First-principles data

Task: estimate the PBE result for zinc-blende GaSb.
Answer: K0 45 GPa
As measured, it has a bulk modulus of 56 GPa (zincblende).